Calculated properties

transition-state theory on r2SCAN+rVV10 predicts that one CO2 molecule in porous low-k organosilicate glass (SiCOH) with two methyl groups per three Si atoms (simulated as Si<sub>27</sub>C<sub>18</sub>O<sub>45</sub>H<sub>54</sub>) (at the limiting aperture of a single model cell, centered 2.39 Å from the closest atom of the undeformed glass, with a nearest contact of 2.54 Å from diffusant O to network H) (remark: not checked against measurements; the glass is a bond-switching model; may hold only below about 10^5 Pa; the gas only turns or shifts at the saddle; a lower path may be missing; the top is approximate, as no saddle converged; uncertain by an order of magnitude or more; a real film may be far more permeable) has a log_10 of the 25 °C dilute-gas permeability through that cell, expressed in mol s⁻¹ m⁻¹ Pa⁻¹ of -11.5. transition-state theory on r2SCAN+rVV10 gives one NH3 molecule in hydrogenated amorphous Si network (H<sub>12</sub>Si<sub>108</sub>) in which 10% of the atoms are H (bottleneck geometry for a single cell: centre to nearest atom of the empty glass 1.72 Å, shortest guest–glass separation H···H 1.70 Å) (remark: not checked against measurements; a learned potential made the glass; for the intact gas, which may also react with the glass; what the saddle joins is unconfirmed; a lower path may be missing; the top is approximate, as no saddle converged; uncertain by an order of magnitude or more; a real film may be far more permeable) a log_10 of the 200 °C dilute-gas permeability through that cell, expressed in mol s⁻¹ m⁻¹ Pa⁻¹ of -32.8 and a log_10 of the 400 °C dilute-gas permeability through that cell, expressed in mol s⁻¹ m⁻¹ Pa⁻¹ of -27.6. transition-state theory on r2SCAN+rVV10 predicts that one HCl molecule in a-SiO<sub>2</sub> with a low mass density (remark: not checked against measurements; the glass is a bond-switching model; may hold only below about 10^5 Pa; uncertain by an order of magnitude or more; a real film may be far more permeable; in some cells the top is approximate, as no saddle converged) has a log10 permeability in mol/(m s Pa) at 25 °C (dilute-gas limit, median of 5 cells) of -14.5. transition-state theory on r2SCAN+rVV10 gives one NO molecule in amorphous SiOCN with 11 at.% H (Si<sub>40</sub>O<sub>40</sub>N<sub>18</sub>C<sub>10</sub>H<sub>14</sub> model) (at one cell's bottleneck, in a ring of 10 Si, 2 C, 2 N and 6 O atoms, centred 2.16 Å from the nearest atom of the undisturbed glass, closest contact N to O 2.30 Å) (remark: not checked against measurements; the glass is a bond-switching model; the search can miss sites where the gas takes an electron or reacts; uncertain by an order of magnitude or more; a real film may be far more permeable) a log_10 of the 200 °C dilute-gas permeability through that cell, expressed in mol s⁻¹ m⁻¹ Pa⁻¹ of -19.9 and a log_10 of the 400 °C dilute-gas permeability through that cell, expressed in mol s⁻¹ m⁻¹ Pa⁻¹ of -18.4. transition-state theory on r2SCAN+rVV10 gives one He atom in Zr<sub>2</sub>Al<sub>2</sub>O<sub>7</sub> in the amorphous state (bottleneck in one glass model, ring made of 2 Al, 2 Zr and 4 O atoms, centred 1.59 Å from the nearest unperturbed host atom, closest guest–host contact He–Al at 1.74 Å) (remark: not checked against measurements; a learned potential made the glass; bonds of the glass change; uncertain by an order of magnitude or more; a real film may be far more permeable) a log_10 of the 25 °C dilute-gas permeability through that cell, expressed in mol s⁻¹ m⁻¹ Pa⁻¹ of -48.8, a log_10 of the 200 °C dilute-gas permeability through that cell, expressed in mol s⁻¹ m⁻¹ Pa⁻¹ of -35.8 and a log_10 of the 400 °C dilute-gas permeability through that cell, expressed in mol s⁻¹ m⁻¹ Pa⁻¹ of -29.2. transition-state theory on r2SCAN+rVV10 gives one Kr atom in Si<sub>3</sub>N<sub>4</sub> in the amorphous state (in one cell's bottleneck window, ringed by 5 silicon and 5 nitrogen atoms, centered 1.04 Å from the nearest atom of the unperturbed matrix, closest approach 2.20 Å between krypton and silicon) (remark: not checked against measurements; a learned potential made the glass; bonds of the glass change; uncertain by an order of magnitude or more; a real film may be far more permeable) a log_10 of the 25 °C dilute-gas permeability through that cell, expressed in mol s⁻¹ m⁻¹ Pa⁻¹ of -167.6, a log_10 of the 200 °C dilute-gas permeability through that cell, expressed in mol s⁻¹ m⁻¹ Pa⁻¹ of -111.1, a log_10 of the 400 °C dilute-gas permeability through that cell, expressed in mol s⁻¹ m⁻¹ Pa⁻¹ of -82.5 and a log_10 of the 900 °C dilute-gas permeability through that cell, expressed in mol s⁻¹ m⁻¹ Pa⁻¹ of -53.7. transition-state theory on r2SCAN+rVV10 predicts that one CO2 molecule in amorphous SiO2 with one OH group to six Si (modelled as Si36O75H6) (at one cell's bottleneck, centred 0.7 Å from the nearest atom of the undisturbed glass, closest contact O to H 1.97 Å) (remark: not checked against measurements; the glass is a bond-switching model; a lower path may be missing; uncertain by an order of magnitude or more; a real film may be far more permeable) has a log_10 of the 200 °C dilute-gas permeability through that cell, expressed in mol s⁻¹ m⁻¹ Pa⁻¹ of -20.9 and a log_10 of the 400 °C dilute-gas permeability through that cell, expressed in mol s⁻¹ m⁻¹ Pa⁻¹ of -19.2. transition-state theory on r2SCAN+rVV10 predicts that one Ne atom in AlN in the amorphous state (in one cell's bottleneck window, ringed by 4 aluminum and 4 nitrogen atoms, centered 1.66 Å from the nearest atom of the unperturbed matrix, closest approach 2.02 Å between neon and aluminum) (remark: not checked against measurements; a learned potential made the glass; bonds of the glass change; uncertain by an order of magnitude or more; a real film may be far more permeable) has a log_10 of the 25 °C dilute-gas permeability through that cell, expressed in mol s⁻¹ m⁻¹ Pa⁻¹ of -84.2, a log_10 of the 200 °C dilute-gas permeability through that cell, expressed in mol s⁻¹ m⁻¹ Pa⁻¹ of -58.4 and a log_10 of the 400 °C dilute-gas permeability through that cell, expressed in mol s⁻¹ m⁻¹ Pa⁻¹ of -45.3. transition-state theory on PBE0-D3(BJ) on r2SCAN+rVV10 geometries predicts that one NH3 molecule in a-C:H with 36 at.% H (modeled as C<sub>96</sub>H<sub>54</sub>) (remark: not checked against measurements; the glass is a bond-switching model; for the intact gas, which may also react with the glass; uncertain by an order of magnitude or more; a real film may be far more permeable) has a log10 permeability in mol/(m s Pa) at 200 °C (dilute-gas limit, median of 5 cells) of -32.6 and a log10 permeability in mol/(m s Pa) at 400 °C (dilute-gas limit, median of 5 cells) of -27.4. transition-state theory on r2SCAN+rVV10 gives one Ne atom in fluorinated silica glass (SiOF) at 7 at.% F (simulated as Si<sub>36</sub>F<sub>8</sub>O<sub>68</sub>) (at the migration bottleneck of one glass model, inside a ring with 7 Si and 7 O members, centred 2.04 Å from the nearest atom before gas insertion, tightest contact 2.49 Å from guest Ne to host O) (remark: not checked against measurements; the glass is a bond-switching model; uncertain by an order of magnitude or more; a real film may be far more permeable) a log_10 of the 25 °C dilute-gas permeability through that cell, expressed in mol s⁻¹ m⁻¹ Pa⁻¹ of -17.2, a log_10 of the 200 °C dilute-gas permeability through that cell, expressed in mol s⁻¹ m⁻¹ Pa⁻¹ of -15.9, a log_10 of the 400 °C dilute-gas permeability through that cell, expressed in mol s⁻¹ m⁻¹ Pa⁻¹ of -15.2 and a log_10 of the 900 °C dilute-gas permeability through that cell, expressed in mol s⁻¹ m⁻¹ Pa⁻¹ of -14.5. transition-state theory on r2SCAN+rVV10 gives one CO molecule in a-SiCN:H with 39 at.% H (modeled as Si<sub>36</sub>N<sub>22</sub>C<sub>28</sub>H<sub>54</sub>) (at the limiting aperture of a single model cell, centered 1.87 Å from the closest atom of the undeformed glass, with a nearest contact of 2.17 Å from diffusant C to network H) (remark: not checked against measurements; the glass is a bond-switching model; for the intact gas, which may also react with the glass; the gas only turns or shifts at the saddle; uncertain by an order of magnitude or more; a real film may be far more permeable) a log_10 of the 25 °C dilute-gas permeability through that cell, expressed in mol s⁻¹ m⁻¹ Pa⁻¹ of -22.2, a log_10 of the 200 °C dilute-gas permeability through that cell, expressed in mol s⁻¹ m⁻¹ Pa⁻¹ of -19.5 and a log_10 of the 400 °C dilute-gas permeability through that cell, expressed in mol s⁻¹ m⁻¹ Pa⁻¹ of -18.1. transition-state theory on r2SCAN+rVV10 gives one HF molecule in OSG (SiCOH) with a Si-CH<sub>2</sub>-Si to Si-O-Si ratio of 1:3 (Si<sub>32</sub>C<sub>16</sub>O<sub>48</sub>H<sub>32</sub> cell) (bottleneck geometry for a single cell: centre to nearest atom of the empty glass 2.26 Å, shortest guest–glass separation H···H 1.99 Å) (remark: not checked against measurements; the glass is a bond-switching model; uncertain by an order of magnitude or more; a real film may be far more permeable) a log_10 of the 200 °C dilute-gas permeability through that cell, expressed in mol s⁻¹ m⁻¹ Pa⁻¹ of -11.1 and a log_10 of the 400 °C dilute-gas permeability through that cell, expressed in mol s⁻¹ m⁻¹ Pa⁻¹ of -11.8. transition-state theory on r2SCAN+rVV10 predicts that one triplet O2 molecule in hydrogenated amorphous silicon nitride (SiN:H) with 20% H (modelled as Si44N62H26) (at one cell's bottleneck, in a ring of 8 Si and 8 N atoms, centred 1.37 Å from the nearest atom of the undisturbed glass, closest contact O to H 1.90 Å) (remark: not checked against measurements; the glass is a bond-switching model; the search can miss sites where the gas takes an electron or reacts; for the intact gas, which may also react with the glass; uncertain by an order of magnitude or more; a real film may be far more permeable) has a log_10 of the 25 °C dilute-gas permeability through that cell, expressed in mol s⁻¹ m⁻¹ Pa⁻¹ of -42.6, a log_10 of the 200 °C dilute-gas permeability through that cell, expressed in mol s⁻¹ m⁻¹ Pa⁻¹ of -32.7 and a log_10 of the 400 °C dilute-gas permeability through that cell, expressed in mol s⁻¹ m⁻¹ Pa⁻¹ of -27.6. transition-state theory on r2SCAN+rVV10 predicts that one Xe atom in H-free amorphous silicon oxycarbide with 9 at.% C (Si<sub>42</sub>C<sub>10</sub>O<sub>64</sub> model) (at the migration bottleneck of one glass model, inside a ring with 9 Si and 9 O members, centred 2.46 Å from the nearest atom before gas insertion, tightest contact 2.73 Å from guest Xe to host O) (remark: not checked against measurements; the glass is a bond-switching model; uncertain by an order of magnitude or more; a real film may be far more permeable) has a log_10 of the 200 °C dilute-gas permeability through that cell, expressed in mol s⁻¹ m⁻¹ Pa⁻¹ of -30.8, a log_10 of the 400 °C dilute-gas permeability through that cell, expressed in mol s⁻¹ m⁻¹ Pa⁻¹ of -25.9 and a log_10 of the 900 °C dilute-gas permeability through that cell, expressed in mol s⁻¹ m⁻¹ Pa⁻¹ of -21.0. transition-state theory on r2SCAN+rVV10 predicts that one NH3 molecule in organosilicate glass (SiCOH) with one methyl group to each Si (modelled as Si22C22O33H66) (at one cell's bottleneck, centred 1.5 Å from the nearest atom of the undisturbed glass, closest contact H to H 2.00 Å) (remark: not checked against measurements; the glass is a bond-switching model; one of the path's saddles is unconfirmed, so the barrier may be too low; uncertain by an order of magnitude or more; a real film may be far more permeable) has a log_10 of the 25 °C dilute-gas permeability through that cell, expressed in mol s⁻¹ m⁻¹ Pa⁻¹ of -19.9, a log_10 of the 200 °C dilute-gas permeability through that cell, expressed in mol s⁻¹ m⁻¹ Pa⁻¹ of -18.0 and a log_10 of the 400 °C dilute-gas permeability through that cell, expressed in mol s⁻¹ m⁻¹ Pa⁻¹ of -16.9. transition-state theory on r2SCAN on r2SCAN+rVV10 geometries gives one H2O molecule in Si<sub>40</sub>C<sub>44</sub>H<sub>60</sub> model of a-SiC:H at 42 at% H (remark: not checked against measurements; the glass is a bond-switching model; uncertain by an order of magnitude or more; a real film may be far more permeable; in some cells a lower path may be missing, or what the saddle joins is unconfirmed, or the barrier is only a lower bound for its path) a log10 permeability in mol/(m s Pa) at 200 °C (dilute-gas limit, median of 5 cells) of -29.0 and a log10 permeability in mol/(m s Pa) at 400 °C (dilute-gas limit, median of 5 cells) of -25.0. transition-state theory on r2SCAN+rVV10 predicts that one CO molecule in Si<sub>4</sub>O<sub>5</sub>N<sub>2</sub> in the amorphous state (bottleneck of one cell, ring = 8 Si + 3 N + 5 O, d(bottleneck center–nearest atom) = 1.92 Å in the unperturbed host, guest–host d<sub>min</sub> = 2.34 Å for C···O) (remark: not checked against measurements; a learned potential made the glass; for the intact gas, which may also react with the glass; uncertain by an order of magnitude or more; a real film may be far more permeable) has a log_10 of the 25 °C dilute-gas permeability through that cell, expressed in mol s⁻¹ m⁻¹ Pa⁻¹ of -32.9, a log_10 of the 200 °C dilute-gas permeability through that cell, expressed in mol s⁻¹ m⁻¹ Pa⁻¹ of -26.5, a log_10 of the 400 °C dilute-gas permeability through that cell, expressed in mol s⁻¹ m⁻¹ Pa⁻¹ of -23.2 and a log_10 of the 900 °C dilute-gas permeability through that cell, expressed in mol s⁻¹ m⁻¹ Pa⁻¹ of -19.7. transition-state theory on r2SCAN+rVV10 gives one N2 molecule in ZrO<sub>2</sub> in the amorphous state (at the migration bottleneck of one glass model, inside a ring with 5 Zr and 5 O members, centred 1.2 Å from the nearest atom before gas insertion, tightest contact 2.25 Å from guest N to host O) (remark: not checked against measurements; a learned potential made the glass; bonds of the glass change; for the intact gas, which may also react with the glass; a lower path may be missing; uncertain by an order of magnitude or more; a real film may be far more permeable) a log_10 of the 25 °C dilute-gas permeability through that cell, expressed in mol s⁻¹ m⁻¹ Pa⁻¹ of -95.6, a log_10 of the 200 °C dilute-gas permeability through that cell, expressed in mol s⁻¹ m⁻¹ Pa⁻¹ of -66.0 and a log_10 of the 400 °C dilute-gas permeability through that cell, expressed in mol s⁻¹ m⁻¹ Pa⁻¹ of -51.0. transition-state theory on r2SCAN+rVV10 predicts that one He atom in HfAl<sub>2</sub>O<sub>5</sub> in the amorphous state (bottleneck of one cell, ring = 2 Al + 2 Hf + 4 O, d(bottleneck center–nearest atom) = 1.59 Å in the unperturbed host, guest–host d<sub>min</sub> = 1.99 Å for He···O) (remark: not checked against measurements; a learned potential made the glass; uncertain by an order of magnitude or more; a real film may be far more permeable) has a log_10 of the 25 °C dilute-gas permeability through that cell, expressed in mol s⁻¹ m⁻¹ Pa⁻¹ of -42.4, a log_10 of the 200 °C dilute-gas permeability through that cell, expressed in mol s⁻¹ m⁻¹ Pa⁻¹ of -31.6 and a log_10 of the 400 °C dilute-gas permeability through that cell, expressed in mol s⁻¹ m⁻¹ Pa⁻¹ of -26.2. transition-state theory on rev-vdW-DF2 on r2SCAN+rVV10 geometries predicts that one H2 molecule in borosilicate glass with four B to 15 Si (modelled as Si30B8O72) (remark: not checked against measurements; the glass is a bond-switching model; uncertain by an order of magnitude or more; a real film may be far more permeable; in some cells one of the path's saddles is unconfirmed, so the barrier may be too low) has a log10 permeability in mol/(m s Pa) at 25 °C (dilute-gas limit, median of 5 cells) of -19.9, a log10 permeability in mol/(m s Pa) at 200 °C (dilute-gas limit, median of 5 cells) of -17.3, a log10 permeability in mol/(m s Pa) at 400 °C (dilute-gas limit, median of 5 cells) of -16.0 and a log10 permeability in mol/(m s Pa) at 900 °C (dilute-gas limit, median of 5 cells) of -14.5. transition-state theory on r2SCAN on r2SCAN+rVV10 geometries predicts that one CO2 molecule in organosilica glass (SiCOH) with Si:CH3 = 3:1 (model composition Si<sub>30</sub>C<sub>10</sub>O<sub>55</sub>H<sub>30</sub>) (remark: not checked against measurements; the glass is a bond-switching model; may hold only below about 10^5 Pa; uncertain by an order of magnitude or more; a real film may be far more permeable; in some cells one of the path's saddles is unconfirmed, so the barrier may be too low) has a log10 permeability in mol/(m s Pa) at 25 °C (dilute-gas limit, median of 5 cells) of -24.8. transition-state theory on r2SCAN+rVV10 gives one N2 molecule in amorphous Al2SiO5 (remark: not checked against measurements; a learned potential made the glass; uncertain by an order of magnitude or more; a real film may be far more permeable; in some cells a lower path may be missing, or the top is approximate, as no saddle converged) a log10 permeability in mol/(m s Pa) at 25 °C (dilute-gas limit, median of 5 cells) of -65.9, a log10 permeability in mol/(m s Pa) at 200 °C (dilute-gas limit, median of 5 cells) of -47.4, a log10 permeability in mol/(m s Pa) at 400 °C (dilute-gas limit, median of 5 cells) of -37.9 and a log10 permeability in mol/(m s Pa) at 900 °C (dilute-gas limit, median of 5 cells) of -28.3. transition-state theory on r2SCAN+rVV10 gives one He atom in hydrogenated amorphous silicon carbonitride (SiCN:H) with 21% H (modelled as Si46N32C26H28) (remark: not checked against measurements; the glass is a bond-switching model; uncertain by an order of magnitude or more; a real film may be far more permeable) a log10 permeability in mol/(m s Pa) at 25 °C (dilute-gas limit, median of 5 cells) of -24.6, a log10 permeability in mol/(m s Pa) at 200 °C (dilute-gas limit, median of 5 cells) of -20.4 and a log10 permeability in mol/(m s Pa) at 400 °C (dilute-gas limit, median of 5 cells) of -18.3. transition-state theory on r2SCAN+rVV10 predicts that one H2O molecule in amorphous Si<sub>44</sub>O<sub>66</sub> (SiOₓ, x = 1.5) (at the migration bottleneck of one glass model, inside a ring with 6 Si and 6 O members, centred 2.13 Å from the nearest atom before gas insertion, tightest contact 1.79 Å from guest H to host O) (remark: not checked against measurements; the glass is a bond-switching model; may hold only below about 10^2 Pa; uncertain by an order of magnitude or more; a real film may be far more permeable) has a log_10 of the 25 °C dilute-gas permeability through that cell, expressed in mol s⁻¹ m⁻¹ Pa⁻¹ of -28.1.